First-principles data

Compound & Space group & System & Method & Remark & Density of states within about 0.4 eV of the Fermi energy [states/eV per atom] \\
\hline
Zr$_{4}$In$_{2}$AlGa & Cmmm & superlattice, 1/1 stacking & r2SCAN & - & 0.624 \\
Fe$_{2}$CoGa$_{4}$ & I4/mmm & - & PBEsol & doubtful: the average over energy may be far from the value at the Fermi level itself, and can even change the other way & 0.675 \\
Ag$_{2}$CuNiIn$_{4}$ & P$\bar{6}$m2 & superlattice, 2/2 stacking & HSE06 & doubtful: the k-mesh, or the interpolation on it, may be too coarse & 0.334 \\
BaLaLuO$_{2}$ & P4/mmm & superlattice, 1/1 stacking & BLYP & - & 0.726 \\